Simulation summary

DFT (r2SCAN) run on Ba₃Ga₂Sn₇ (space group No. 10) finished: interband part of Im ε(ω) at a photon energy of 3 eV = 15, interband part of Im ε(ω) at a photon energy of 5 eV = 4.3
DFT (r2SCAN) run on Hf₂AgGa₃ (space group No. 8) finished: interband part of Im ε(ω) at a photon energy of 3 eV = 16, interband part of Im ε(ω) at a photon energy of 5 eV = 14
DFT (r2SCAN) run on LaPdPtGa (space group P-3m1) finished: interband part of Im ε(ω) at a photon energy of 0.5 eV = 95, interband part of Im ε(ω) at a photon energy of 0.75 eV = 49, interband part of Im ε(ω) at a photon energy of 1 eV = 25, interband part of Im ε(ω) at a photon energy of 1.25 eV = 15, interband part of Im ε(ω) at a photon energy of 1.5 eV = 10, interband part of Im ε(ω) at a photon energy of 2 eV = 9.5
DFT (r2SCAN) run on NbCoAl₂ (space group No. 123) finished: interband part of Im ε(ω) at a photon energy of 0.5 eV = 48, interband part of Im ε(ω) at a photon energy of 0.75 eV = 46, interband part of Im ε(ω) at a photon energy of 1 eV = 37, interband part of Im ε(ω) at a photon energy of 1.25 eV = 26, interband part of Im ε(ω) at a photon energy of 1.5 eV = 23, interband part of Im ε(ω) at a photon energy of 2 eV = 18
DFT (r2SCAN) run on Sr2Zn2In (space group Cmmm) finished: interband part of Im ε(ω) at a photon energy of 0.5 eV = 41, interband part of Im ε(ω) at a photon energy of 0.75 eV = 59, interband part of Im ε(ω) at a photon energy of 1 eV = 38, interband part of Im ε(ω) at a photon energy of 1.25 eV = 17, interband part of Im ε(ω) at a photon energy of 1.5 eV = 9.5, interband part of Im ε(ω) at a photon energy of 2 eV = 7.7
DFT (r2SCAN) run on Nb₂Rh₅Ga (space group No. 55) finished: interband part of Im ε(ω) at a photon energy of 0.5 eV = 47, interband part of Im ε(ω) at a photon energy of 0.75 eV = 42, interband part of Im ε(ω) at a photon energy of 1 eV = 37, interband part of Im ε(ω) at a photon energy of 1.25 eV = 33, interband part of Im ε(ω) at a photon energy of 1.5 eV = 33, interband part of Im ε(ω) at a photon energy of 2 eV = 39
DFT (r2SCAN) run on La₄InGe₂ (space group No. 122) finished: interband part of Im ε(ω) at a photon energy of 0.5 eV = 49, interband part of Im ε(ω) at a photon energy of 0.75 eV = 35, interband part of Im ε(ω) at a photon energy of 1 eV = 29, interband part of Im ε(ω) at a photon energy of 1.25 eV = 23, interband part of Im ε(ω) at a photon energy of 1.5 eV = 18, interband part of Im ε(ω) at a photon energy of 2 eV = 17
DFT (r2SCAN) run on Hf₃Ni₂AuZn₃ (space group No. 189) finished: interband part of Im ε(ω) at a photon energy of 3 eV = 13, interband part of Im ε(ω) at a photon energy of 5 eV = 8.2
DFT (r2SCAN) run on AgZn₈Ga₂ (space group No. 12) finished: interband part of Im ε(ω) at a photon energy of 0.5 eV = 156, interband part of Im ε(ω) at a photon energy of 0.75 eV = 84, interband part of Im ε(ω) at a photon energy of 1 eV = 69, interband part of Im ε(ω) at a photon energy of 1.25 eV = 52, interband part of Im ε(ω) at a photon energy of 1.5 eV = 38, interband part of Im ε(ω) at a photon energy of 2 eV = 23
DFT (r2SCAN) run on Sr₂Cu₃AuGe₄ (space group No. 115) finished: interband part of Im ε(ω) at a photon energy of 0.5 eV = 52, interband part of Im ε(ω) at a photon energy of 0.75 eV = 38, interband part of Im ε(ω) at a photon energy of 1 eV = 28, interband part of Im ε(ω) at a photon energy of 1.25 eV = 23, interband part of Im ε(ω) at a photon energy of 1.5 eV = 15, interband part of Im ε(ω) at a photon energy of 2 eV = 7.9
DFT (r2SCAN) run on Ti₆CrIr₅ (space group No. 65) finished: interband part of Im ε(ω) at a photon energy of 3 eV = 19, interband part of Im ε(ω) at a photon energy of 5 eV = 14
DFT (r2SCAN) run on Ta4AlGeC2 (space group P-6m2) finished: interband part of Im ε(ω) at a photon energy of 0.5 eV = 40, interband part of Im ε(ω) at a photon energy of 0.75 eV = 36, interband part of Im ε(ω) at a photon energy of 1 eV = 39, interband part of Im ε(ω) at a photon energy of 1.25 eV = 24, interband part of Im ε(ω) at a photon energy of 1.5 eV = 27, interband part of Im ε(ω) at a photon energy of 2 eV = 16
DFT (r2SCAN) run on Mg₆Pt₅ (space group No. 65) finished: interband part of Im ε(ω) at a photon energy of 3 eV = 8.2, interband part of Im ε(ω) at a photon energy of 5 eV = 4.3
DFT (r2SCAN) run on SrRh4B4 (space group P42/n) finished: interband part of Im ε(ω) at a photon energy of 0.5 eV = 16, interband part of Im ε(ω) at a photon energy of 0.75 eV = 15, interband part of Im ε(ω) at a photon energy of 1 eV = 22, interband part of Im ε(ω) at a photon energy of 1.25 eV = 24, interband part of Im ε(ω) at a photon energy of 1.5 eV = 19, interband part of Im ε(ω) at a photon energy of 2 eV = 19
DFT (r2SCAN) run on Sc3Zr (space group P-6m2) finished: interband part of Im ε(ω) at a photon energy of 3 eV = 11, interband part of Im ε(ω) at a photon energy of 5 eV = 4.2
DFT (r2SCAN) run on Ca₄Pt₃Au (space group No. 25) finished: interband part of Im ε(ω) at a photon energy of 3 eV = 11, interband part of Im ε(ω) at a photon energy of 5 eV = 5.3
DFT (r2SCAN) run on LaNi₂ (space group No. 12) finished: interband part of Im ε(ω) at a photon energy of 0.5 eV = 61, interband part of Im ε(ω) at a photon energy of 0.75 eV = 44, interband part of Im ε(ω) at a photon energy of 1 eV = 35, interband part of Im ε(ω) at a photon energy of 1.25 eV = 30, interband part of Im ε(ω) at a photon energy of 1.5 eV = 26, interband part of Im ε(ω) at a photon energy of 2 eV = 22
DFT (r2SCAN) run on ordered Sr₀.₅Ca₀.₅RuSi₂ (space group No. 6) finished: interband part of Im ε(ω) at a photon energy of 0.5 eV = 40, interband part of Im ε(ω) at a photon energy of 0.75 eV = 25, interband part of Im ε(ω) at a photon energy of 1 eV = 17, interband part of Im ε(ω) at a photon energy of 1.25 eV = 14, interband part of Im ε(ω) at a photon energy of 1.5 eV = 12, interband part of Im ε(ω) at a photon energy of 2 eV = 12
DFT (r2SCAN) run on MgPt₇Sb₂P₂ (space group No. 139) finished: interband part of Im ε(ω) at a photon energy of 3 eV = 13, interband part of Im ε(ω) at a photon energy of 5 eV = 5.9
DFT (r2SCAN) run on Mn3Co2 (space group R-3m) finished: interband part of Im ε(ω) at a photon energy of 0.5 eV = 62, interband part of Im ε(ω) at a photon energy of 0.75 eV = 32, interband part of Im ε(ω) at a photon energy of 1 eV = 28, interband part of Im ε(ω) at a photon energy of 1.25 eV = 30, interband part of Im ε(ω) at a photon energy of 1.5 eV = 29, interband part of Im ε(ω) at a photon energy of 2 eV = 26
DFT (r2SCAN) run on La2RuPdC (space group P4/mmm) finished: interband part of Im ε(ω) at a photon energy of 0.5 eV = 34, interband part of Im ε(ω) at a photon energy of 0.75 eV = 25, interband part of Im ε(ω) at a photon energy of 1 eV = 21, interband part of Im ε(ω) at a photon energy of 1.25 eV = 19, interband part of Im ε(ω) at a photon energy of 1.5 eV = 16, interband part of Im ε(ω) at a photon energy of 2 eV = 16
DFT (r2SCAN) run on LaAlGe2 (space group Cmcm) finished: interband part of Im ε(ω) at a photon energy of 3 eV = 17, interband part of Im ε(ω) at a photon energy of 5 eV = 7.5
r2SCAN+rVV10 run on Ba2PdBi6 (space group P-3m1) finished: interband part of Im ε(ω) at a photon energy of 0.5 eV = 95, interband part of Im ε(ω) at a photon energy of 0.75 eV = 66, interband part of Im ε(ω) at a photon energy of 1 eV = 50, interband part of Im ε(ω) at a photon energy of 1.25 eV = 31, interband part of Im ε(ω) at a photon energy of 1.5 eV = 26, interband part of Im ε(ω) at a photon energy of 2 eV = 19
DFT (r2SCAN) run on Ag₈OF₆ (space group No. 148) finished: interband part of Im ε(ω) at a photon energy of 3 eV = 2.5, interband part of Im ε(ω) at a photon energy of 5 eV = 3.0